Simulation summary

HSE06+SOC gives holes in Al5C3N (P63/mmc) a Seebeck coefficient at 900 K and a carrier concentration of 1e+18 cm⁻³ of 777 μV/K, a Seebeck coefficient at 900 K and a carrier concentration of 1e+19 cm⁻³ of 579 μV/K, a Seebeck coefficient at 900 K and a carrier concentration of 1e+20 cm⁻³ of 382 μV/K and a Seebeck coefficient at 900 K and a carrier concentration of 1e+21 cm⁻³ of 194 μV/K. HSE06+SOC predicts that holes in Sn2Sb2Te5 (P-3m1) has a Seebeck coefficient at 900 K and a carrier concentration of 1e+21 cm⁻³ of 89 μV/K. r²SCAN+SOC predicts that holes in Bi3InSn2Se8 (C2/m) (remark: The undoped crystal's own electrons and holes change the coefficient by 10 μV/K or more up to 10²⁰ per cm³ at 300 K, up to 10²⁰ at 600 K and up to 10²¹ at 900 K, and the second set's often at heavier doping and lower temperature too. Those values, of which some even have their sign reversed, hang on the gap, and on giving electrons and holes the same relaxation time. r2SCAN usually makes a gap too narrow. HSE06 gives these bands a gap of 0.08 eV) has a Seebeck coefficient at 900 K and a carrier concentration of 1e+19 cm⁻³ of -45 μV/K and a Seebeck coefficient at 900 K and a carrier concentration of 1e+20 cm⁻³ of 17 μV/K. HSE06+SOC gives p-type conduction in Cu2HgSe4Si (No. 121) a Seebeck coefficient at 900 K and a carrier concentration of 1e+18 cm⁻³ of 606 μV/K, a Seebeck coefficient at 900 K and a carrier concentration of 1e+19 cm⁻³ of 507 μV/K, a Seebeck coefficient at 900 K and a carrier concentration of 1e+20 cm⁻³ of 317 μV/K and a Seebeck coefficient at 900 K and a carrier concentration of 1e+21 cm⁻³ of 158 μV/K. HSE06+SOC predicts that electron transport in NiSe7Ta2 (No. 12) has a Seebeck coefficient at 900 K and a carrier concentration of 1e+18 cm⁻³ of -1 μV/K and a Seebeck coefficient at 900 K and a carrier concentration of 1e+19 cm⁻³ of -2 μV/K. r²SCAN+SOC predicts that p-type conduction in BiSSbTe2 (No. 160) (remark: The undoped crystal's own electrons and holes change the coefficient by 10 μV/K or more up to 10¹⁸ per cm³ at 300 K, up to 10¹⁹ at 600 K and up to 10²⁰ at 900 K, and the second set's often at heavier doping and lower temperature too. Those values hang on the gap, and on giving electrons and holes the same relaxation time. r2SCAN usually makes a gap too narrow. HSE06 gives these bands a gap of 0.05 eV) has a Seebeck coefficient at 900 K and a carrier concentration of 1e+18 cm⁻³ of 0 μV/K. HSE06+SOC predicts that p-type conduction in As2O6Sr (No. 162) (remark: The holes are so heavy that they may hop rather than move in bands, which the calculation assumes) has a Seebeck coefficient at 900 K and a carrier concentration of 1e+18 cm⁻³ of 918 μV/K, a Seebeck coefficient at 900 K and a carrier concentration of 1e+19 cm⁻³ of 719 μV/K, a Seebeck coefficient at 900 K and a carrier concentration of 1e+20 cm⁻³ of 521 μV/K and a Seebeck coefficient at 900 K and a carrier concentration of 1e+21 cm⁻³ of 322 μV/K. HSE06+SOC predicts that p-type conduction in BiLaO3 (No. 161) has a Seebeck coefficient at 900 K and a carrier concentration of 1e+18 cm⁻³ of 847 μV/K, a Seebeck coefficient at 900 K and a carrier concentration of 1e+19 cm⁻³ of 648 μV/K, a Seebeck coefficient at 900 K and a carrier concentration of 1e+20 cm⁻³ of 450 μV/K and a Seebeck coefficient at 900 K and a carrier concentration of 1e+21 cm⁻³ of 251 μV/K. r²SCAN+SOC gives p-type conduction in AgIn3Sb2Te2 (No. 115) (remark: The undoped crystal's own electrons and holes change the coefficient by 10 μV/K or more up to 10¹⁹ per cm³ at 300 K, up to 10¹⁹ at 600 K and up to 10²⁰ at 900 K, and the second set's often at heavier doping and lower temperature too. Those values, of which some even have their sign reversed, hang on the gap, and on giving electrons and holes the same relaxation time. r2SCAN usually makes a gap too narrow. HSE06 gives these bands a gap of 0.27 eV) a Seebeck coefficient at 900 K and a carrier concentration of 1e+19 cm⁻³ of 8 μV/K. r²SCAN+SOC predicts that electron transport in AuGeLa (No. 186) (remark: The undoped crystal's own electrons and holes change the coefficient by 10 μV/K or more up to 10²¹ per cm³ at 300 K, up to 10²¹ at 600 K and up to 10²¹ at 900 K, and the second set's often at heavier doping and lower temperature too. Those values hang on the overlap, and on giving electrons and holes the same relaxation time. r2SCAN can close a real gap) has a Seebeck coefficient at 900 K and a carrier concentration of 1e+19 cm⁻³ of -7 μV/K. HSE06+SOC predicts that electrons in Cu3VTeS3 (R3m) has a Seebeck coefficient at 900 K and a carrier concentration of 1e+18 cm⁻³ of -836 μV/K, a Seebeck coefficient at 900 K and a carrier concentration of 1e+19 cm⁻³ of -642 μV/K, a Seebeck coefficient at 900 K and a carrier concentration of 1e+20 cm⁻³ of -444 μV/K and a Seebeck coefficient at 900 K and a carrier concentration of 1e+21 cm⁻³ of -248 μV/K. HSE06+SOC gives electrons in MgP4O11 (P21/c) a Seebeck coefficient at 900 K and a carrier concentration of 1e+18 cm⁻³ of -559 μV/K, a Seebeck coefficient at 900 K and a carrier concentration of 1e+19 cm⁻³ of -361 μV/K and a Seebeck coefficient at 900 K and a carrier concentration of 1e+20 cm⁻³ of -174 μV/K. HSE06+SOC predicts that p-type conduction in Ag2BaO4 (No. 88) (remark: The holes are so heavy that they may hop rather than move in bands, which the calculation assumes) has a Seebeck coefficient at 900 K and a carrier concentration of 1e+18 cm⁻³ of 899 μV/K, a Seebeck coefficient at 900 K and a carrier concentration of 1e+19 cm⁻³ of 700 μV/K, a Seebeck coefficient at 900 K and a carrier concentration of 1e+20 cm⁻³ of 502 μV/K and a Seebeck coefficient at 900 K and a carrier concentration of 1e+21 cm⁻³ of 304 μV/K. r²SCAN+SOC gives electron transport in SSb2Se2 (No. 166) (remark: The undoped crystal's own electrons and holes change the coefficient by 10 μV/K or more up to 10¹⁸ per cm³ at 300 K, up to 10¹⁹ at 600 K and up to 10¹⁹ at 900 K, and the second set's often at heavier doping and lower temperature too. Those values, of which some even have their sign reversed, hang on the gap, and on giving electrons and holes the same relaxation time. r2SCAN usually makes a gap too narrow. HSE06 gives these bands a gap of 0.18 eV) a Seebeck coefficient at 900 K and a carrier concentration of 1e+18 cm⁻³ of 13 μV/K. r²SCAN+SOC gives electrons in InTe2Se (P21/m) (remark: The undoped crystal's own electrons and holes change the coefficient by 10 μV/K or more up to 10²¹ per cm³ at 300 K, up to 10²¹ at 600 K and up to 10²¹ at 900 K, and the second set's often at heavier doping and lower temperature too. Those values, of which some even have their sign reversed, hang on the overlap, and on giving electrons and holes the same relaxation time. r2SCAN can close a real gap) a Seebeck coefficient at 900 K and a carrier concentration of 1e+18 cm⁻³ of -1 μV/K and a Seebeck coefficient at 900 K and a carrier concentration of 1e+19 cm⁻³ of -1 μV/K. r²SCAN+SOC predicts that p-type conduction in Ca6GaN5 (No. 193) (remark: The undoped crystal's own electrons and holes change the coefficient by 10 μV/K or more up to 10¹⁹ per cm³ at 900 K, and the second set's often at heavier doping and lower temperature too. Those values, of which some even have their sign reversed, hang on the gap, and on giving electrons and holes the same relaxation time. r2SCAN usually makes a gap too narrow) has a Seebeck coefficient at 900 K and a carrier concentration of 1e+18 cm⁻³ of -327 μV/K. HSE06+SOC gives p-type conduction in barium zinc diphosphate (No. 2) (remark: The holes are so heavy that they may hop rather than move in bands, which the calculation assumes) a Seebeck coefficient at 900 K and a carrier concentration of 1e+18 cm⁻³ of 824 μV/K, a Seebeck coefficient at 900 K and a carrier concentration of 1e+19 cm⁻³ of 625 μV/K, a Seebeck coefficient at 900 K and a carrier concentration of 1e+20 cm⁻³ of 427 μV/K and a Seebeck coefficient at 900 K and a carrier concentration of 1e+21 cm⁻³ of 233 μV/K. HSE06+SOC predicts that p-type conduction in B3LaMgO7 (No. 67) has a Seebeck coefficient at 900 K and a carrier concentration of 1e+18 cm⁻³ of 887 μV/K, a Seebeck coefficient at 900 K and a carrier concentration of 1e+19 cm⁻³ of 689 μV/K, a Seebeck coefficient at 900 K and a carrier concentration of 1e+20 cm⁻³ of 490 μV/K and a Seebeck coefficient at 900 K and a carrier concentration of 1e+21 cm⁻³ of 295 μV/K. HSE06+SOC gives p-type conduction in barium gallate (No. 182) (remark: The holes are so heavy that they may hop rather than move in bands, which the calculation assumes) a Seebeck coefficient at 900 K and a carrier concentration of 1e+18 cm⁻³ of 921 μV/K, a Seebeck coefficient at 900 K and a carrier concentration of 1e+19 cm⁻³ of 723 μV/K, a Seebeck coefficient at 900 K and a carrier concentration of 1e+20 cm⁻³ of 524 μV/K and a Seebeck coefficient at 900 K and a carrier concentration of 1e+21 cm⁻³ of 326 μV/K. HSE06+SOC predicts that p-type conduction in Ba2O5Sc2 (No. 123) has a Seebeck coefficient at 900 K and a carrier concentration of 1e+18 cm⁻³ of 761 μV/K, a Seebeck coefficient at 900 K and a carrier concentration of 1e+19 cm⁻³ of 563 μV/K, a Seebeck coefficient at 900 K and a carrier concentration of 1e+20 cm⁻³ of 367 μV/K and a Seebeck coefficient at 900 K and a carrier concentration of 1e+21 cm⁻³ of 185 μV/K. HSE06+SOC gives electron transport in AgO2Y (No. 194) a Seebeck coefficient at 900 K and a carrier concentration of 1e+21 cm⁻³ of -89 μV/K. r²SCAN+SOC predicts that electron transport in AlPSe4 (No. 112) has a Seebeck coefficient at 900 K and a carrier concentration of 1e+21 cm⁻³ of -73 μV/K. r²SCAN+SOC predicts that electrons in Ba3Mg2Cu2P4 (P-3m1) (remark: The undoped crystal's own electrons and holes change the coefficient by 10 μV/K or more up to 10¹⁸ per cm³ at 300 K, up to 10¹⁹ at 600 K and up to 10²⁰ at 900 K, and the second set's often at heavier doping and lower temperature too. Those values, of which some even have their sign reversed, hang on the gap, and on giving electrons and holes the same relaxation time. r2SCAN usually makes a gap too narrow. HSE06 gives these bands a gap of 0.72 eV) has a Seebeck coefficient at 900 K and a carrier concentration of 1e+19 cm⁻³ of 8 μV/K. HSE06+SOC predicts that electrons in LiSrBi (Pnma) has a Seebeck coefficient at 900 K and a carrier concentration of 1e+18 cm⁻³ of -47 μV/K, a Seebeck coefficient at 900 K and a carrier concentration of 1e+19 cm⁻³ of -385 μV/K, a Seebeck coefficient at 900 K and a carrier concentration of 1e+20 cm⁻³ of -262 μV/K and a Seebeck coefficient at 900 K and a carrier concentration of 1e+21 cm⁻³ of -103 μV/K. HSE06+SOC predicts that p-type conduction in diantimony tritelluride (No. 12) has a Seebeck coefficient at 900 K and a carrier concentration of 1e+18 cm⁻³ of -14 μV/K. r²SCAN+SOC predicts that p-type conduction in Ba4N4V (No. 2) (remark: The undoped crystal's own electrons and holes change the coefficient by 10 μV/K or more up to 10¹⁹ per cm³ at 300 K, up to 10²⁰ at 600 K and up to 10²⁰ at 900 K, and the second set's often at heavier doping and lower temperature too. Those values, of which some even have their sign reversed, hang on the gap, and on giving electrons and holes the same relaxation time. r2SCAN usually makes a gap too narrow. HSE06 gives these bands a gap of 0.36 eV) has a Seebeck coefficient at 900 K and a carrier concentration of 1e+18 cm⁻³ of -11 μV/K and a Seebeck coefficient at 900 K and a carrier concentration of 1e+19 cm⁻³ of -5 μV/K. r²SCAN+SOC predicts that electron transport in Ba3ScTe5 (No. 193) (remark: The undoped crystal's own electrons and holes change the coefficient by 10 μV/K or more up to 10²¹ per cm³ at 300 K, up to 10²¹ at 600 K and up to 10²¹ at 900 K, and the second set's often at heavier doping and lower temperature too. Those values, of which some even have their sign reversed, hang on the overlap, and on giving electrons and holes the same relaxation time. r2SCAN can close a real gap. HSE06 gives these bands no gap) has a Seebeck coefficient at 900 K and a carrier concentration of 1e+19 cm⁻³ of 3 μV/K. HSE06+SOC predicts that p-type conduction in fluoborite (BF3Mg3O3) (remark: The holes are so heavy that they may hop rather than move in bands, which the calculation assumes) has a Seebeck coefficient at 900 K and a carrier concentration of 1e+18 cm⁻³ of 961 μV/K, a Seebeck coefficient at 900 K and a carrier concentration of 1e+19 cm⁻³ of 762 μV/K, a Seebeck coefficient at 900 K and a carrier concentration of 1e+20 cm⁻³ of 564 μV/K and a Seebeck coefficient at 900 K and a carrier concentration of 1e+21 cm⁻³ of 364 μV/K. r²SCAN+SOC predicts that p-type conduction in Bi2In2Se5 (No. 164) (remark: The undoped crystal's own electrons and holes change the coefficient by 10 μV/K or more up to 10²⁰ per cm³ at 300 K, up to 10²¹ at 600 K and up to 10²¹ at 900 K, and the second set's often at heavier doping and lower temperature too. Those values, of which some even have their sign reversed, hang on the overlap, and on giving electrons and holes the same relaxation time. r2SCAN can close a real gap. HSE06 gives these bands no gap) has a Seebeck coefficient at 900 K and a carrier concentration of 1e+18 cm⁻³ of -3 μV/K and a Seebeck coefficient at 900 K and a carrier concentration of 1e+20 cm⁻³ of 1 μV/K. HSE06+SOC gives p-type conduction in AlAuMg2Se4 (No. 121) a Seebeck coefficient at 900 K and a carrier concentration of 1e+18 cm⁻³ of 830 μV/K, a Seebeck coefficient at 900 K and a carrier concentration of 1e+19 cm⁻³ of 632 μV/K, a Seebeck coefficient at 900 K and a carrier concentration of 1e+20 cm⁻³ of 433 μV/K and a Seebeck coefficient at 900 K and a carrier concentration of 1e+21 cm⁻³ of 236 μV/K. r²SCAN+SOC predicts that electrons in Ge2Sb2Se5 (P-3m1) (remark: The undoped crystal's own electrons and holes change the coefficient by 10 μV/K or more up to 10¹⁹ per cm³ at 600 K and up to 10¹⁹ at 900 K, and the second set's often at heavier doping and lower temperature too. Those values, of which some even have their sign reversed, hang on the gap, and on giving electrons and holes the same relaxation time. r2SCAN usually makes a gap too narrow. HSE06 gives these bands a gap of 0.38 eV) has a Seebeck coefficient at 900 K and a carrier concentration of 1e+21 cm⁻³ of -116 μV/K. HSE06+SOC predicts that p-type conduction in D024 HfPd3 has a Seebeck coefficient at 900 K and a carrier concentration of 1e+19 cm⁻³ of 6 μV/K and a Seebeck coefficient at 900 K and a carrier concentration of 1e+20 cm⁻³ of 6 μV/K.